PBEsol predicts that CuAsN₂ in #122 (remark: without LO-TO splitting) has a maximum zone-center phonon frequency (no LO-TO splitting) of 704 1/cm.
PET-MAD-S 1.6 (machine-learned potential) predicts that ScCuGa₂ in #63 (remark: without LO-TO splitting) has a maximum zone-center phonon frequency (no LO-TO splitting) of 249 1/cm.
SevenNet-l3i5 (machine-learned potential) gives W₅CoRu₅Pt in #44 (remark: without LO-TO splitting) a maximum zone-center phonon frequency (no LO-TO splitting) of 197 1/cm.
PET-OMat-S (machine-learned potential) gives Co₃Pt₃Cu in #8 (remark: without LO-TO splitting) a maximum zone-center phonon frequency (no LO-TO splitting) of 230 1/cm.
PBEsol predicts that La₂TaN₃O in #71 (remark: without LO-TO splitting) has a maximum zone-center phonon frequency (no LO-TO splitting) of 661 1/cm.
PET-OMat-S (machine-learned potential) predicts that Pt₂NiSi₃ in #160 (remark: without LO-TO splitting) has a maximum zone-center phonon frequency (no LO-TO splitting) of 368 1/cm.
PET-MAD-S 1.6 (machine-learned potential) predicts that Ba3Ag2Bi4 in C2/m (remark: without LO-TO splitting) has a maximum zone-center phonon frequency (no LO-TO splitting) of 124 1/cm.
MACE-MPA-0 (machine-learned potential) gives Ag13In3 in Amm2 (remark: without LO-TO splitting) a maximum zone-center phonon frequency (no LO-TO splitting) of 145 1/cm.
PBEsol predicts that V₄Ni₃ in #191 (remark: without LO-TO splitting) has a maximum zone-center phonon frequency (no LO-TO splitting) of 420 1/cm.
r2SCAN gives RbNiO₆I in #149 (remark: without LO-TO splitting) a maximum zone-center phonon frequency (no LO-TO splitting) of 710 1/cm.
MACE-MPA-0 (machine-learned potential) gives Cr₇Ga₃ in #12 (remark: without LO-TO splitting) a maximum zone-center phonon frequency (no LO-TO splitting) of 276 1/cm.
PET-OMat-S (machine-learned potential) gives Zr4Hg in C2/m (remark: without LO-TO splitting) a maximum zone-center phonon frequency (no LO-TO splitting) of 167 1/cm.
PBEsol gives strontium digallide in #191 (+4.5% uniaxial strain parallel to [11̄00]) (remark: without LO-TO splitting) a maximum zone-center phonon frequency (no LO-TO splitting) of 216 1/cm.
PET-OMAD-S (machine-learned potential) predicts that LaInCdTeSe2 in Pm (remark: without LO-TO splitting) has a maximum zone-center phonon frequency (no LO-TO splitting) of 180 1/cm.
PET-OMat-S (machine-learned potential) predicts that PbGeAs₂ in #43 (remark: doubtful: it relaxed to a cell whose proportions differ from the given one's by over 8%; without LO-TO splitting) has a maximum zone-center phonon frequency (no LO-TO splitting) of 235 1/cm.
HSE06 gives La₄PTe₂Se in #10 (remark: without LO-TO splitting) a maximum zone-center phonon frequency (no LO-TO splitting) of 268 1/cm.